Experimentally, NbAs (tetragonal, I41md) has a density of 7.93 g/cm³. According to GGA-PBEsol, NbAs (space group Pmmn, orthorhombic) has a D_calc of 8.19 g/cc, an energy above the lowest-energy combination of other phases of 26 meV atom⁻¹ and a DOS at E_F of 0.24 per eV per atom. At the r²SCAN level, Nb31VGe15B (space group Cm, monoclinic) shows a D_calc of 8.27 g/cc, a cohesive energy per atom of 6.08 eV per atom and a DOS at E_F of 0.361 per eV per atom. According to r²SCAN, ReTc3O (space group P-3m1, trigonal) has a D_calc of 12.20 g/cc, an energy above the lowest-energy combination of other phases of 42 meV atom⁻¹, a cohesive energy per atom of 6.30 eV per atom and a DOS at E_F of 0.67 per eV per atom. At the r²SCAN+rVV10 level, CdIn3As3Te (space group R3m) shows a D_calc of 5.65 g/cc, an energy above the lowest-energy combination of other phases of 50 meV atom⁻¹ and a cohesive energy per atom of 2.96 eV per atom. At the r²SCAN level, Ag2In7Ga3S16 (space group R3m) shows a D_calc of 4.72 g/cc and a cohesive energy per atom of 3.48 eV per atom. As measured, Ti3O5 (monoclinic, C2/m) has a density of 4.24 g/cm³ (X-ray density) and a cohesive energy of 6.5978 eV per atom (0 K). According to r²SCAN, Ti3O5 (space group C2/m, monoclinic) has a D_calc of 4.36 g/cc, an energy above the lowest-energy combination of other phases of 22 meV atom⁻¹, a cohesive energy per atom of 6.74 eV per atom and a DOS at E_F of 0.37 per eV per atom. At the r²SCAN+rVV10 level, KNdCl4 (space group P4/mmm, tetragonal) shows a D_calc of 3.24 g/cc and an energy above the lowest-energy combination of other phases of 68 meV atom⁻¹. At the r²SCAN+U level, monoclinic Sr2CoWO6 shows a D_calc of 6.83 g/cc and an energy above the lowest-energy combination of other phases of -39 meV atom⁻¹.